Compound  System  Theory  Remark  Shortest bond from adsorbate N to surface Hf [Å]  Shortest bond from adsorbate Al to surface F [Å]  Largest change in Al-N bond length on adsorption [Å]  Largest change in C-N bond length on adsorption [Å]  Largest change in C-H bond length on adsorption [Å]
Al(NMe2)3 adsorbed on fluorinated monoclinic HfO2(-111), with 18.3 F per nm²  coverage 0.76 per nm², intact  r2SCAN+rVV10  the surface is metastable, as it has a lower form; a bond of the surface opens  2.25  1.85  0.232  0.058  -0.015